When a (11-20)-oriented surface of wurtzite cadmium monoxide (t_film = 5.5 Å) is calculated with DFT (PBEsol), the surface energy is 0.9 J m⁻². In the lab, CdO (Fm-3m) shows a mean surface energy of 0.5 J/m² (rough surface enthalpy from heat of dissolution of powder, heat of solution calorimetry).

When a (100)-oriented surface of Fe1 Ni3 (space group I4/mmm, tetragonal) (t_film = 5.3 Å) is calculated with DFT (PBEsol) (remark: doubtful: it includes the strain energy of another functional's geometry), the surface energy is 3.0 J m⁻².

We ran DFT (PBE) on the (100) surface of Sr4As2O (space group I4/mmm) (7.3 Å film) and found that its surface energy is 0.8 J m⁻².

We ran DFT (PBE) on a (100)-oriented surface of tetragonal germanium monoarsenide (t_film = 13.1 Å) and found that its surface energy is 0.6 J m⁻².

We ran PBE+D3 on a (0001)-oriented surface of hexagonal trisodium antimonide (t_film = 19.1 Å) (remark: doubtful: it includes the strain energy of another functional's geometry) and found that its surface energy is 0.5 J m⁻².

When the (11-20) surface of LiAlS2 (space group P3m1) (11.3 Å film) is calculated with DFT (r2SCAN) (remark: doubtful: it includes the strain energy of another functional's geometry), the surface energy is 0.3 J m⁻².

We ran DFT (LDA) on a (001)-oriented surface of Co2 Cu1 (space group C2/m, monoclinic) (t_film = 11.3 Å) and found that its surface energy is 2.8 J m⁻².

We ran DFT (PBE) on a (11-20)-oriented surface of NiAs-type zirconium monotelluride (t_film = 7.5 Å) and found that its surface energy is 0.8 J m⁻².

When a (11-20)-oriented surface of Au1 Ni1 Sn2 (space group P-3m1, trigonal) (t_film = 8.4 Å) is calculated with DFT (PBE), the surface energy is 0.9 J m⁻².

When the (001) surface of BaAg2TiSe4 (space group I222) (12.6 Å film) is calculated with DFT (LDA) (remark: doubtful: it includes the strain energy of another functional's geometry), the surface energy is 0.4 J m⁻².

We ran SevenNet-0 (machine-learned potential) on a (001)-oriented surface of Bi1 Cd1 Cl1 S2 (space group Pnma, orthorhombic) (t_film = 18.8 Å) and found that its surface energy is 0.3 J m⁻².

When a (10-10)-oriented surface of ordered In0.5Ga0.5N (space group R-3m, rhombohedral) (t_film = 4.6 Å) is calculated with DFT (LDA) (remark: doubtful: it includes the strain energy of another functional's geometry), the surface energy is 1.7 J m⁻².

When a (010)-oriented surface of ordered Sn0.5Si0.5O2 (space group Pc, monoclinic) (t_film = 5.3 Å) is calculated with DFT (r2SCAN) (remark: doubtful: it includes the strain energy of another functional's geometry), the surface energy is 0.7 J m⁻².

When a (11-20)-oriented surface of La1 Y1 (space group P-6m2, hexagonal) (t_film = 7.2 Å) is calculated with SevenNet-l3i5 (machine-learned potential), the surface energy is 0.5 J m⁻².

We ran DFT (PBE) on a (11-20)-oriented surface of ζ-Nb4C3 (t_film = 4.7 Å) (remark: doubtful: it includes the strain energy of another functional's geometry) and found that its surface energy is 3.0 J m⁻².

When a (100)-oriented surface of Ge1 Ni1 Ti1 (space group Pnma, orthorhombic) (t_film = 6.1 Å) is calculated with DFT (LDA), the surface energy is 2.6 J m⁻².

When the (10-10) surface of Sc2InGaO6 (space group P-3m1) (11.7 Å film) is calculated with MACE-MPA-0 (machine-learned potential), the surface energy is 0.8 J m⁻².

We ran DFT (LDA) on a (10-10)-oriented surface of hexagonal nickel monoselenide (space group P63/mmc, hexagonal) (t_film = 12.5 Å) and found that its surface energy is 0.8 J m⁻².

We ran PBE+D3(BJ) on a (010)-oriented surface of orthorhombic magnesium silicon nitride (space group Pna21, orthorhombic) (t_film = 16.2 Å) (remark: doubtful: it includes the strain energy of another functional's geometry) and found that its surface energy is 2.4 J m⁻².

We ran EAM (force field) on a (0001)-oriented surface of hcp elemental iron (t_film = 7.6 Å) and found that its surface energy is 2.3 J m⁻². As measured, Fe (δ, Im-3m) has a mean surface energy of 1.91 J/m² (at melting point, in argon, zero creep).

We ran WC on a (110)-oriented surface of Cl6 Cs1 K1 Sn1 (space group F-43m, cubic) (t_film = 11.2 Å) (remark: doubtful: it includes the strain energy of another functional's geometry) and found that its surface energy is 0.1 J m⁻².

We ran DFT (PBE) on a (001)-oriented surface of C3 Sc1 Zr2 (space group I4/mmm, tetragonal) (t_film = 13.8 Å) and found that its surface energy is 1.7 J m⁻².

We ran PET-OMAD-S (machine-learned potential) on a (001)-oriented surface of Ba1 Ge1 Pt1 (space group P213, cubic) (t_film = 6.8 Å) and found that its surface energy is 0.9 J m⁻².

We ran DFT (LDA) on a (100)-oriented surface of As2 In5 P2 Sb1 (space group I-4m2, tetragonal) (t_film = 4.3 Å) and found that its surface energy is 0.6 J m⁻².